First-principles data

Formula & System & Method & Remark & Result \\
\hline
dissociation of adsorbed cyclo[CH(SiH2)CHCHCHCH] into cyclo[CH(SiH)CHCHCHCH]* and H* on Si/Ti-terminated Ti5Si3(0001) & - & harmonic transition-state theory on r2SCAN+rVV10//rev-vdW-DF2 & the same calculation in rev-vdW-DF2 missed its lab check on barriers; run without spin, with rev-vdW-DF2's change with spin added; the program warned about an electronic state; the barrier may be too low, as DFT didn't follow the whole path & log10 of the forward rate constant in s⁻¹ (200 °C) 5.8; log10 of the forward rate constant in s⁻¹ (300 °C) 7.2; log10 of the forward rate constant in s⁻¹ (400 °C) 8.1; log10 of the backward rate constant in s⁻¹ (300 °C, per site at unit coverages) 0.3 \\
reaction Rh(Me-amd)(CO)2* → Rh(CO)2* + Me-amd* on Rh(111) precovered with 5.1 C2H5 per nm² & 1.57 nm² cell, Me-amd: N,N'-dimethylacetamidinate & harmonic transition-state theory on rev-vdW-DF2 & this method missed its lab check on clean surfaces' barriers; a ligand is bound by another atom than usual; no saddle, and the path may rise further; may be too fast, as any rise to the separated fragments isn't counted & log10 of the forward rate constant in s⁻¹ (200 °C) -3.1; log10 of the forward rate constant in s⁻¹ (300 °C) -0.5; log10 of the forward rate constant in s⁻¹ (400 °C) 1.3 \\
the reaction RuCp2* → Ru(cyclo[CCHCHCHCH])(Cp)* + H* on Al-terminated RuAl(100) precovered with 16.1 H per nm² & 1.61 nm² cell & harmonic transition-state theory on rev-vdW-DF2 & this method missed its lab check on clean surfaces' barriers; the barrier may be too high, as the path starts above the reactants' lowest state; the barrier may be too low, as DFT didn't follow the whole path; may be too fast, as any rise to the separated fragments isn't counted & log10 of the forward rate constant in s⁻¹ (200 °C) 4.6; log10 of the forward rate constant in s⁻¹ (300 °C) 6.0; log10 of the forward rate constant in s⁻¹ (400 °C) 7.0 \\
dissociation of adsorbed NH into adsorbed H and N on NH-covered Ru(10-15) (precoverage 8.9 nm⁻²) & 1.35 nm² surface supercell & harmonic transition-state theory on r2SCAN+rVV10//rev-vdW-DF2 & the same calculation in rev-vdW-DF2 missed its lab check on clean surfaces' barriers; the layer rearranges into a higher form than its reference, and a lower one may exist & log10 of the forward rate constant in s⁻¹ (200 °C) 5.1; log10 of the forward rate constant in s⁻¹ (300 °C) 6.5; log10 of the forward rate constant in s⁻¹ (400 °C) 7.5; log10 of the backward rate constant in s⁻¹ (300 °C, per site at unit coverages) 5.1 \\
the reaction cyclo[C(CH3)(SiH3)CHCHCHCH]* → (MeCp)* + SiH3* on Si-terminated HfSi(210) (axes b < c < a) & - & harmonic transition-state theory on RPBE//rev-vdW-DF2 & - & log10 of the forward rate constant in s⁻¹ (200 °C) 9.8; log10 of the forward rate constant in s⁻¹ (300 °C) 10.5; log10 of the forward rate constant in s⁻¹ (400 °C) 10.9; log10 of the backward rate constant in s⁻¹ (300 °C, per site at unit coverages) 3.8; log10 of the reaction probability per collision from the gas (300 °C) -3.4 \\
surface reaction CH3CH(CH3)NH2* → CH3CH(CH3)NH* + H* over θ-CuAl2(101) (Al/Cu termination) & - & harmonic transition-state theory on r2SCAN+rVV10//rev-vdW-DF2 & the same calculation in rev-vdW-DF2 missed its lab check on barriers & log10 of the forward rate constant in s⁻¹ (200 °C) 2.9; log10 of the forward rate constant in s⁻¹ (300 °C) 4.7; log10 of the forward rate constant in s⁻¹ (400 °C) 5.9; log10 of the backward rate constant in s⁻¹ (300 °C, per site at unit coverages) 0.1; log10 of the reaction probability per collision from the gas (300 °C) -1.0 \\
reaction MoF6* + Zn* → MoF5* + ZnF* on Mo(110) precovered with 14.3 Zn per nm² & 1.12 nm² surface supercell & harmonic transition-state theory on RPBE//rev-vdW-DF2 & the barrier may be too low, as DFT didn't follow the whole path; DFT didn't follow the whole path; may be too fast, as any rise to the separated fragments isn't counted & log10 of the forward rate constant in s⁻¹ (200 °C, per site at unit coverages) 5.6; log10 of the forward rate constant in s⁻¹ (300 °C, per site at unit coverages) 6.7; log10 of the forward rate constant in s⁻¹ (400 °C, per site at unit coverages) 7.4 \\
dissociation of adsorbed cyclo[C(CH3)(SiCl)CHCHCHCH] into adsorbed MeCp and SiCl on the Si-terminated (011) surface of PtSi (lattice parameters b < a < c) & - & harmonic transition-state theory on optB88-vdW//rev-vdW-DF2 & the same calculation in rev-vdW-DF2 missed its lab check on barriers; the surface itself rearranges & log10 of the forward rate constant in s⁻¹ (200 °C) 8.0; log10 of the forward rate constant in s⁻¹ (300 °C) 9.0; log10 of the forward rate constant in s⁻¹ (400 °C) 9.7 \\
the reaction SiCl4* → SiCl3* + Cl* on Si-terminated tetragonal WSi2(112) precovered with 4.8 CH3 per nm² & 1.24 nm² cell & harmonic transition-state theory on RPBE//rev-vdW-DF2 & only an estimate, as no saddle converged; may be too fast, as any rise to the separated fragments isn't counted; the reactant is unbound in this method, so this means little & log10 of the forward rate constant in s⁻¹ (200 °C) -11.5; log10 of the forward rate constant in s⁻¹ (300 °C) -7.2; log10 of the forward rate constant in s⁻¹ (400 °C) -4.2 \\
reaction Ir(C2H4)2(acac)* → Ir(C2H4)(acac)* + C2H4* on Ir(111) precovered with 2.5 acac per nm² & 1.61 nm² cell, acac: acetylacetonate & harmonic transition-state theory on rev-vdW-DF2 & this method missed its lab check on clean surfaces' barriers; the barrier may be far too high, as the path may not begin at the reactant's lowest pose; may be too fast, as any rise to the separated fragments isn't counted & log10 of the forward rate constant in s⁻¹ (200 °C) -6.9; log10 of the forward rate constant in s⁻¹ (300 °C) -3.8; log10 of the forward rate constant in s⁻¹ (400 °C) -1.7; log10 of the reaction probability per collision from the gas (300 °C, if the layer doesn't block it) -14.6 \\
Rh(CH2CHCH2)(CO)2* → Rh(CO)2* + CH2CHCH2* on H-precovered (7.9 nm⁻²) Al/Rh-terminated RhAl(110) & 1.01 nm² surface supercell & harmonic transition-state theory on optB88-vdW//rev-vdW-DF2 & the same calculation in rev-vdW-DF2 missed its lab check on clean surfaces' barriers; the surface itself rearranges; the layer rearranges into a higher form than its reference, and a lower one may exist; may be too fast, as any rise to the separated fragments isn't counted & log10 of the forward rate constant in s⁻¹ (200 °C) -4.4; log10 of the forward rate constant in s⁻¹ (300 °C) -1.3; log10 of the forward rate constant in s⁻¹ (400 °C) 0.9; log10 of the reaction probability per collision from the gas (300 °C, if the layer doesn't block it) -1.0 \\
reaction Mo(N(CH3)2)4* → Mo(CH3NCH2)(N(CH3)2)3* + H* on Si-terminated tetragonal MoSi2(112) precovered with 19.4 Mo per nm² & 1.65 nm² surface supercell & harmonic transition-state theory on rev-vdW-DF2 & this method missed its lab check on clean surfaces' barriers; may be too fast, as any rise to the separated fragments isn't counted & log10 of the forward rate constant in s⁻¹ (200 °C) 11.2; log10 of the forward rate constant in s⁻¹ (300 °C) 11.5; log10 of the forward rate constant in s⁻¹ (400 °C) 11.8; log10 of the reaction probability per collision from the gas (300 °C) 0.0 \\
the reaction Zr(N(CH3)2)(Cp)* → Zr(Cp)* + N(CH3)2* on Al-terminated D023-ZrAl3(110) & - & harmonic transition-state theory on RPBE//rev-vdW-DF2 & the barrier may be too low, as DFT didn't follow the whole path & log10 of the forward rate constant in s⁻¹ (200 °C) 4.7; log10 of the forward rate constant in s⁻¹ (300 °C) 6.2; log10 of the forward rate constant in s⁻¹ (400 °C) 7.2; log10 of the backward rate constant in s⁻¹ (300 °C, per site at unit coverages) 1.0 \\
the reaction CoCp(CO)2* → Co(cyclo[CCHCHCHCH])(CO)2* + H* on Si-terminated CoSi2(111) precovered with 6.1 Co per nm² & 1.49 nm² cell & harmonic transition-state theory on RPBE//rev-vdW-DF2 & an adsorbed state may be short-lived; it may split as it lands; may be too fast, as any rise to the separated fragments isn't counted & log10 of the forward rate constant in s⁻¹ (200 °C) 7.2; log10 of the forward rate constant in s⁻¹ (300 °C) 8.2; log10 of the forward rate constant in s⁻¹ (400 °C) 8.8 \\
reaction Hf(NH2)(Cp)* → HfCp(NH)* + H* on Hf/N-terminated HfN(100) & - & harmonic transition-state theory on r2SCAN+rVV10//rev-vdW-DF2 & the same calculation in rev-vdW-DF2 missed its lab check on barriers; the barrier may be too low, as DFT didn't follow the whole path & log10 of the forward rate constant in s⁻¹ (200 °C) 6.2; log10 of the forward rate constant in s⁻¹ (300 °C) 7.4; log10 of the forward rate constant in s⁻¹ (400 °C) 8.2; log10 of the backward rate constant in s⁻¹ (300 °C, per site at unit coverages) 2.0 \\
reaction AlH3(N(CH3)3)* → AlH3* + N(CH3)3* on Al/Cu-terminated η2-CuAl(001) (axes b < c < a) & - & harmonic transition-state theory on optB88-vdW//rev-vdW-DF2 & the same calculation in rev-vdW-DF2 missed its lab check on barriers; the saddle has no imaginary mode on a rigid slab & log10 of the forward rate constant in s⁻¹ (200 °C) -0.1; log10 of the forward rate constant in s⁻¹ (300 °C) 2.3; log10 of the forward rate constant in s⁻¹ (400 °C) 4.0; log10 of the backward rate constant in s⁻¹ (300 °C, per site at unit coverages) 2.4; log10 of the reaction probability per collision from the gas (300 °C) 0.0 \\
reaction AlH3(N(CH3)3)* → AlH3* + N(CH3)3* on Al/Ni-terminated NiAl(110) precovered with 2.1 PF3 per nm² & 0.94 nm² surface supercell & harmonic transition-state theory on optB88-vdW//rev-vdW-DF2 & the same calculation in rev-vdW-DF2 missed its lab check on clean surfaces' barriers; only an estimate, as no saddle converged; may be too fast, as any rise to the separated fragments isn't counted & log10 of the forward rate constant in s⁻¹ (200 °C) 5.4; log10 of the forward rate constant in s⁻¹ (300 °C) 6.9; log10 of the forward rate constant in s⁻¹ (400 °C) 8.0; log10 of the reaction probability per collision from the gas (300 °C, if the layer doesn't block it) 0.0 \\
Ti(CH3)Cl2* dissociation into Ti(CH3)Cl* and Cl* on the Si-terminated C49-TiSi2(021) surface (a < c < b) & - & harmonic transition-state theory on RPBE//rev-vdW-DF2 & the surface itself rearranges; the saddle has no imaginary mode on a rigid slab; the barrier may be far too high, as the path may not begin at the reactant's lowest pose; the saddle is mainly another motion than the bond's breaking & log10 of the forward rate constant in s⁻¹ (200 °C) 7.4; log10 of the forward rate constant in s⁻¹ (300 °C) 8.4; log10 of the forward rate constant in s⁻¹ (400 °C) 9.0 \\
the reaction SiH3CH3* → SiH2CH3* + H* on Ni/Si-terminated NiSi(111) precovered with 1.9 (Cp) per nm² & 1.54 nm² cell & harmonic transition-state theory on r2SCAN+rVV10//rev-vdW-DF2 & the same calculation in rev-vdW-DF2 missed its lab check on clean surfaces' barriers; an adsorbed state may be short-lived & log10 of the forward rate constant in s⁻¹ (200 °C) 10.6; log10 of the forward rate constant in s⁻¹ (300 °C) 10.6; log10 of the forward rate constant in s⁻¹ (400 °C) 10.6 \\
*CNH2 → *CNH + *H on Ni2Al3(10-11) (Al-terminated) & - & harmonic transition-state theory on optB88-vdW//rev-vdW-DF2 & the same calculation in rev-vdW-DF2 missed its lab check on barriers & log10 of the forward rate constant in s⁻¹ (200 °C) -2.2; log10 of the forward rate constant in s⁻¹ (300 °C) 0.5; log10 of the forward rate constant in s⁻¹ (400 °C) 2.5; log10 of the backward rate constant in s⁻¹ (300 °C, per site at unit coverages) -2.0 \\
SiH3CH3* → SiH2CH3* + H* step on Si-terminated NbSi2(10-12) at a CH3 precoverage of 7.8 nm⁻² & 1.53 nm² surface supercell & harmonic transition-state theory on optB88-vdW//rev-vdW-DF2 & the same calculation in rev-vdW-DF2 missed its lab check on clean surfaces' barriers; the surface itself rearranges; the barrier may be far too high, as the path may not begin at the reactant's lowest pose; the layer rearranges into a higher form than its reference, and a lower one may exist; may include a further rebuilding of the surface & log10 of the forward rate constant in s⁻¹ (200 °C) 4.2; log10 of the forward rate constant in s⁻¹ (300 °C) 5.2; log10 of the forward rate constant in s⁻¹ (400 °C) 5.9 \\